Computed values

Ni2BaGe2 (#12) by r²SCAN -> electrons per atom (filled shells, Ba 5p) 6.0, band centre from the Fermi level (filled shells, Ba 5p) -13.70 eV, electrons per atom (filled shells, Ni 3d) 8.9, band centre from the Fermi level (filled shells, Ni 3d) -1.97 eV, electrons per atom (filled shells, Ge 4s) 1.6, band centre from the Fermi level (filled shells, Ge 4s) -8.72 eV